| crystal | case | theory | remark | result |
|---|---|---|---|---|
| an adlayer of CH on Rh(211) | 1.07 nm² cell | optB88-vdW//rev-vdW-DF2 | - | mean energy of formation per adsorbate from CH₄(g) and H₂(g) at 13.1 per nm² 1.25 eV; mean energy of formation per adsorbate from CH₄(g) and H₂(g) at 15.0 per nm² 1.44 eV; mean energy of formation per adsorbate from CH₄(g) and H₂(g) at 15.9 per nm² 1.54 eV; mean energy of formation per adsorbate from CH₄(g) and H₂(g) at 16.9 per nm² 1.64 eV |
| an adlayer of CH3C on Ir(111) | 1.03 nm² cell | optB88-vdW//rev-vdW-DF2 | - | mean energy of formation per adsorbate from CH₄(g) and H₂(g) at 1.0 per nm² 0.71 eV; mean energy of formation per adsorbate from CH₄(g) and H₂(g) at 2.9 per nm² 0.77 eV; mean energy of formation per adsorbate from CH₄(g) and H₂(g) at 3.9 per nm² 0.81 eV; mean energy of formation per adsorbate from CH₄(g) and H₂(g) at 4.8 per nm² 0.85 eV; mean energy of formation per adsorbate from CH₄(g) and H₂(g) at 5.8 per nm² 0.89 eV; mean energy of formation per adsorbate from CH₄(g) and H₂(g) at 6.8 per nm² 0.94 eV |
| OH adsorbed on Co/Si-terminated CoSi₂(110) | 1.21 nm² surface supercell | optB88-vdW//rev-vdW-DF2 | not checked against measurements; lies above a mixture of thinner and denser layers in rev-vdW-DF2 | mean energy of formation per adsorbate from H₂O(g) and H₂(g) at 4.9 per nm² -0.94 eV; mean energy of formation per adsorbate from H₂O(g) and H₂(g) at 6.6 per nm² -0.92 eV |
| adlayer of hfac on Ru(0001) | 1.59 nm² cell, hfac: hexafluoroacetylacetonate | RPBE//rev-vdW-DF2 | not checked against measurements | ΔEf per adsorbate at θ = 0.6 nm⁻² (ref. H₂O(g), CH₄(g), HF(g), H₂(g)) 11.32 eV; ΔEf per adsorbate at θ = 1.3 nm⁻² (ref. H₂O(g), CH₄(g), HF(g), H₂(g)) 11.38 eV; ΔEf per adsorbate at θ = 1.9 nm⁻² (ref. H₂O(g), CH₄(g), HF(g), H₂(g)) 11.53 eV; ΔEf per adsorbate at θ = 2.5 nm⁻² (ref. H₂O(g), CH₄(g), HF(g), H₂(g)) 12.01 eV; ΔEf per adsorbate at θ = 3.1 nm⁻² (ref. H₂O(g), CH₄(g), HF(g), H₂(g)) 12.50 eV |
| an adlayer of CN on Al-terminated γ-TiAl(110) | 1.37 nm² cell | rev-vdW-DF2 | not checked against measurements; the surface itself rearranges; lies above a mixture of thinner and denser layers in rev-vdW-DF2 | mean formation energy per adsorbate at 5.8 per nm², referenced to CH₄(g), NH₃(g) and H₂(g) 1.40 eV; mean formation energy per adsorbate at 7.3 per nm², referenced to CH₄(g), NH₃(g) and H₂(g) 1.42 eV |
| Si/Ti-terminated (131) surface of C54-type TiSi₂ with an adsorbed CH₃CH(CH₃)O layer (lattice constants a < b < c) | 1.11 nm² surface supercell | optB88-vdW//rev-vdW-DF2 | not checked against measurements; a forced packing, past saturation | mean formation energy per adsorbate at 6.3 per nm², referenced to CH₄(g), H₂O(g) and H₂(g) 1.18 eV |
| adlayer of CH₃C on the Si termination of Mo₅Si₃(110) | 1.01 nm² surface supercell | rev-vdW-DF2 | not checked against measurements; at best metastable in rev-vdW-DF2; a forced packing, past saturation | mean energy of formation per adsorbate from CH₄(g) and H₂(g) at 10.9 per nm² 2.46 eV; mean energy of formation per adsorbate from CH₄(g) and H₂(g) at 11.9 per nm² 2.79 eV |
| CN(ads) layer on hex-MoSi₂(101̄1) (Si-term.) | 1.07 nm² surface supercell | r2SCAN+rVV10//rev-vdW-DF2 | not checked against measurements; the surface itself rearranges; at best metastable in rev-vdW-DF2; may be too high, as it was run without spin; may be far too high, as forms that rebuild the surface were set aside | mean formation energy per adsorbate at 13.1 per nm², referenced to CH₄(g), NH₃(g) and H₂(g) 2.95 eV; mean formation energy per adsorbate at 15.0 per nm², referenced to CH₄(g), NH₃(g) and H₂(g) 3.39 eV |
| H-adsorbed δ-Ni₂Si(100) (Ni termination, axis order b < a < c) | 1.05 nm² surface supercell | optB88-vdW//rev-vdW-DF2 | not checked against measurements; the surface itself rearranges; at best metastable in rev-vdW-DF2 | E_f per adsorbate at 23.9 nm⁻² (average, referenced to H₂(g)) 0.16 eV |
| an adlayer of atomic B on Mo(110) | 1.12 nm² cell | optB88-vdW//rev-vdW-DF2 | - | mean energy of formation per adsorbate from BH₃(g) and H₂(g) at 0.9 per nm² -0.84 eV; mean energy of formation per adsorbate from BH₃(g) and H₂(g) at 5.3 per nm² -1.29 eV; mean energy of formation per adsorbate from BH₃(g) and H₂(g) at 10.7 per nm² -1.28 eV; mean energy of formation per adsorbate from BH₃(g) and H₂(g) at 22.3 per nm² -1.24 eV; mean energy of formation per adsorbate from BH₃(g) and H₂(g) at 23.2 per nm² -1.24 eV |
| layer of F adatoms on the (111) surface of Pt | 1.29 nm² surface supercell | RPBE//rev-vdW-DF2 | at best metastable in rev-vdW-DF2; may be far too high, as forms that rebuild the surface were set aside | E_f per adsorbate at 19.4 nm⁻² (average, referenced to F₂(g)) -0.67 eV |
| layer of Cl adatoms on the (111) surface of Ni | 0.85 nm² surface supercell | rev-vdW-DF2 | not checked against measurements | E_f per adsorbate at 1.2 nm⁻² (average, referenced to Cl₂(g)) -2.24 eV; E_f per adsorbate at 3.5 nm⁻² (average, referenced to Cl₂(g)) -2.23 eV; E_f per adsorbate at 4.7 nm⁻² (average, referenced to Cl₂(g)) -2.23 eV; E_f per adsorbate at 5.9 nm⁻² (average, referenced to Cl₂(g)) -2.16 eV; E_f per adsorbate at 7.1 nm⁻² (average, referenced to Cl₂(g)) -2.09 eV; E_f per adsorbate at 8.3 nm⁻² (average, referenced to Cl₂(g)) -2.01 eV |
| an adlayer of CHC on Ni/Si-terminated NiSi(010) (axes b < a < c) | 1.16 nm² cell | optB88-vdW//rev-vdW-DF2 | not checked against measurements; the surface itself rearranges | mean energy of formation per adsorbate from CH₄(g) and H₂(g) at 1.7 per nm² 2.59 eV; mean energy of formation per adsorbate from CH₄(g) and H₂(g) at 3.5 per nm² 2.61 eV; mean energy of formation per adsorbate from CH₄(g) and H₂(g) at 4.3 per nm² 2.77 eV; mean energy of formation per adsorbate from CH₄(g) and H₂(g) at 6.1 per nm² 3.00 eV; mean energy of formation per adsorbate from CH₄(g) and H₂(g) at 6.9 per nm² 3.07 eV; mean energy of formation per adsorbate from CH₄(g) and H₂(g) at 8.7 per nm² 3.34 eV |
| an adlayer of SiH3 on Si-terminated TiSi(210) (axes b < c < a) | 0.97 nm² cell | rev-vdW-DF2 | not checked against measurements; at best metastable in rev-vdW-DF2 | mean energy of formation per adsorbate from SiH₄(g) and H₂(g) at 7.2 per nm² -0.60 eV |
| atomic O adlayer on Mo/N-terminated β-Mo₂N(001) | 1.08 nm² surface supercell | RPBE//rev-vdW-DF2 | not checked against measurements; the surface itself rearranges | E_f per adsorbate at 13.0 nm⁻² (average, referenced to O₂(g)) -2.44 eV |
| adsorbed OH layer on Sc/Si-terminated ScSi(010) (lattice constants c < a < b) | 1.16 nm² surface supercell | RPBE//rev-vdW-DF2 | not checked against measurements | mean energy of formation per adsorbate from H₂O(g) and H₂(g) at 0.9 per nm² -1.49 eV; mean energy of formation per adsorbate from H₂O(g) and H₂(g) at 3.4 per nm² -1.53 eV |
| Cp overlayer on the mixed Al/Ir-terminated (110) face of IrAl | 1.02 nm² surface supercell | RPBE//rev-vdW-DF2 | not checked against measurements; lies above a mixture of thinner and denser layers in rev-vdW-DF2 | mean energy of formation per adsorbate from CH₄(g) and H₂(g) at 2.9 per nm² 6.80 eV |
| an adlayer of atomic I on N-terminated ε-TaN(10-11) | 1.12 nm² cell | rev-vdW-DF2 | not checked against measurements | E_f per adsorbate at 6.3 nm⁻² (average, referenced to I2(g)) -2.01 eV |
| adlayer of C₂H₅ on the Al termination of Al₃Ta(110) | 1.4 nm² surface supercell | RPBE//rev-vdW-DF2 | not checked against measurements | mean energy of formation per adsorbate from CH₄(g) and H₂(g) at 6.5 per nm² 2.02 eV; mean energy of formation per adsorbate from CH₄(g) and H₂(g) at 7.2 per nm² 2.26 eV |
| amidinate adlayer of MeC(NMe)2 on CoAl(110) terminated by both Al and Co | 1.6 nm² cell, Me-amd: N,N'-dimethylacetamidinate | optB88-vdW//rev-vdW-DF2 | not checked against measurements; the surface itself rearranges; a forced packing, past saturation; the program warned about an electronic state | mean formation energy per adsorbate at 4.4 per nm², referenced to CH₄(g), NH₃(g) and H₂(g) 3.74 eV |
| adlayer of WCp on W(110) | 1.78 nm² surface supercell | rev-vdW-DF2 | not checked against measurements; at best metastable in rev-vdW-DF2 | adlayer formation energy per adsorbate at 4.5/nm², with bulk W, gaseous CH₄ and gaseous H₂ as reference states 5.06 eV |
| adlayer of TaCp on Si-terminated TaSi2(10-12) | 1.53 nm² surface supercell | r2SCAN+rVV10//rev-vdW-DF2 | not checked against measurements; may be too high, as it was run without spin | adlayer formation energy per adsorbate at 0.7/nm², with bulk Ta, gaseous CH₄ and gaseous H₂ as reference states 4.03 eV; adlayer formation energy per adsorbate at 1.3/nm², with bulk Ta, gaseous CH₄ and gaseous H₂ as reference states 4.09 eV |
| an adlayer of CuCp on Al-terminated θ-CuAl2(001) | 1.46 nm² cell | RPBE//rev-vdW-DF2 | not checked against measurements | adlayer formation energy per adsorbate at 4.8/nm², with bulk Cu, gaseous CH₄ and gaseous H₂ as reference states 7.29 eV; adlayer formation energy per adsorbate at 5.5/nm², with bulk Cu, gaseous CH₄ and gaseous H₂ as reference states 7.62 eV |
| SiCl/PtSi(011), Si-terminated (axes b < a < c) | 1.58 nm² surface supercell | RPBE//rev-vdW-DF2 | not checked against measurements | mean formation energy per adsorbate at 0.6 per nm², referenced to SiH₄(g), HCl(g) and H₂(g) -0.71 eV; mean formation energy per adsorbate at 2.5 per nm², referenced to SiH₄(g), HCl(g) and H₂(g) -0.85 eV; mean formation energy per adsorbate at 3.8 per nm², referenced to SiH₄(g), HCl(g) and H₂(g) -0.77 eV; mean formation energy per adsorbate at 6.3 per nm², referenced to SiH₄(g), HCl(g) and H₂(g) -0.70 eV; mean formation energy per adsorbate at 8.2 per nm², referenced to SiH₄(g), HCl(g) and H₂(g) -0.56 eV; mean formation energy per adsorbate at 8.9 per nm², referenced to SiH₄(g), HCl(g) and H₂(g) -0.49 eV |